{"formula": "Cd30InRuTe24Se8", "sg": "Cmm2", "xc": "r2SCAN+rVV10", "remark": "the magnetic order is undecided", "maximum magnetic moment on an individual atom [μB]": 1.95, "saturation magnetic polarisation J_s [T]": 0.00, "absolute value of the spin polarization at E_F [%]": 0.00, "energy of the lowest non-ferromagnetic order relative to the ferromagnetic state [meV per magnetic atom]": -2}
{"formula": "TaFeB", "sg": "P-62m, hexagonal", "xc": "DFT (r2SCAN)", "maximum magnetic moment on an individual atom [μB]": 1.64, "saturation magnetic polarisation J_s [T]": 0.12, "absolute value of the spin polarization at E_F [%]": 28, "energy of the lowest non-ferromagnetic order relative to the ferromagnetic state [meV per magnetic atom]": -107.4}
{"formula": "CuGeTeO6", "sg": "C2, monoclinic", "xc": "DFT (r2SCAN)", "maximum magnetic moment on an individual atom [μB]": 0.73, "saturation magnetic polarisation J_s [T]": 0.00, "energy of the lowest non-ferromagnetic order relative to the ferromagnetic state [meV per magnetic atom]": -12}
{"formula": "Pb12Ti11TcO35F", "sg": "P4mm, tetragonal", "xc": "DFT (r2SCAN)", "maximum magnetic moment on an individual atom [μB]": 2.18, "saturation magnetic polarisation J_s [T]": 0.00, "energy of the lowest non-ferromagnetic order relative to the ferromagnetic state [meV per magnetic atom]": -7}
{"formula": "Sr5Cr2O7", "sg": "Immm, orthorhombic", "xc": "DFT (r2SCAN)", "maximum magnetic moment on an individual atom [μB]": 2.68, "saturation magnetic polarisation J_s [T]": 0.00, "energy of the lowest non-ferromagnetic order relative to the ferromagnetic state [meV per magnetic atom]": -270}
{"formula": "LiIr2O4", "sg": "Fd-3m", "xc": "DFT (r2SCAN)", "maximum magnetic moment on an individual atom [μB]": 0.26, "saturation magnetic polarisation J_s [T]": 0.14, "absolute value of the spin polarization at E_F [%]": 91, "energy of the lowest non-ferromagnetic order relative to the ferromagnetic state [meV per magnetic atom]": 12}
{"formula": "AgMoO3", "sg": "R-3c, rhombohedral", "xc": "DFT (r2SCAN)", "maximum magnetic moment on an individual atom [μB]": 0.11, "saturation magnetic polarisation J_s [T]": 0.04, "absolute value of the spin polarization at E_F [%]": 8}
{"formula": "CrTi4N5", "sg": "C2/m, monoclinic", "xc": "DFT (r2SCAN)", "maximum magnetic moment on an individual atom [μB]": 2.20, "saturation magnetic polarisation J_s [T]": 0.00, "absolute value of the spin polarization at E_F [%]": 0.00, "energy of the lowest non-ferromagnetic order relative to the ferromagnetic state [meV per magnetic atom]": -41}
{"formula": "Ag8Ru8O27", "sg": "P-4m2, tetragonal", "xc": "r2SCAN+U", "remark": "the magnetic order is undecided", "maximum magnetic moment on an individual atom [μB]": 1.54, "saturation magnetic polarisation J_s [T]": 0.40, "absolute value of the spin polarization at E_F [%]": 39, "energy of the lowest non-ferromagnetic order relative to the ferromagnetic state [meV per magnetic atom]": 1}
{"formula": "EuYPd6", "sg": "P4/mmm, tetragonal", "xc": "DFT (r2SCAN)", "remark": "the magnetic order is undecided", "maximum magnetic moment on an individual atom [μB]": 6.49, "saturation magnetic polarisation J_s [T]": 0.00, "absolute value of the spin polarization at E_F [%]": 0.00, "energy of the lowest non-ferromagnetic order relative to the ferromagnetic state [meV per magnetic atom]": -2}
{"formula": "CuIn4SbF20", "sg": "P-1, triclinic", "xc": "HSE06+D3", "remark": "the magnetic order is undecided", "maximum magnetic moment on an individual atom [μB]": 1.33, "energy of the lowest non-ferromagnetic order relative to the ferromagnetic state [meV per magnetic atom]": 0.0}
{"formula": "L12 MnNi3", "sg": "Pm-3m, cubic", "lab value": "ordered moment 3.18 μB (Cu3Au type, ordered, for Mn, 298 K, neutron diffraction), saturation magnetisation 1 T (L1_2)", "xc": "DFT (r2SCAN)", "maximum magnetic moment on an individual atom [μB]": 3.54, "saturation magnetic polarisation J_s [T]": 1.45, "absolute value of the spin polarization at E_F [%]": 30, "energy of the lowest non-ferromagnetic order relative to the ferromagnetic state [meV per magnetic atom]": 92}